r²SCAN predicts that Ca3 Co4 Ge4 (I$\bar{4}$3m) has a states at the Fermi level of 0.52 per eV per atom.
r²SCAN predicts that Co2 Si4 Ti3 (C2/m) has a states at the Fermi level of 0.40 per eV per atom.
r²SCAN gives Cr1 Cu1 Hf1 S4 (P2$_1$/m) a states at the Fermi level of 0.24 per eV per atom.
r²SCAN predicts that Co2 Mg1 Ti1 (Fm$\bar{3}$m) has a states at the Fermi level of 0.37 per eV per atom.
r²SCAN predicts that Ag1 Pd7 Te2 (I4/mmm) has a states at the Fermi level of 0.53 per eV per atom.
r²SCAN gives Ag1 Ba1 Pd1 Sn2 (P4/nmm) a states at the Fermi level of 0.48 per eV per atom.
r²SCAN predicts that Pt3 Rh1 (I4/mmm) has a states at the Fermi level of 1.27 per eV per atom.
r²SCAN gives Rh3Sb (Pm-3m) a states at the Fermi level of 0.38 per eV per atom.
r²SCAN gives Ca3 Mg2 Zn9 (Immm) a states at the Fermi level of 0.35 per eV per atom.
r2SCAN+rVV10 gives Bi1 Sb1 Zr2 (P6$_3$/mmc) a states at the Fermi level of 0.37 per eV per atom.
r²SCAN gives ordered ScHf$_{0.5}$Zr$_{0.5}$ (Pmm2) a states at the Fermi level of 1.26 per eV per atom.
r²SCAN predicts that Ag1 Cu1 Pt1 (P3m1) has a states at the Fermi level of 0.35 per eV per atom.
r2SCAN+rVV10 predicts that La6 S1 Sb2 Se3 (C2/m) has a states at the Fermi level of 0.42 per eV per atom.
r²SCAN predicts that Ga2 Ti2 V1 (P4/mbm) has a states at the Fermi level of 0.43 per eV per atom.
r²SCAN gives Sr2Pt3 (Cmce) a states at the Fermi level of 0.26 per eV per atom.
r²SCAN predicts that Al1 Ca2 Mg3 (R$\bar{3}$m) has a states at the Fermi level of 0.61 per eV per atom.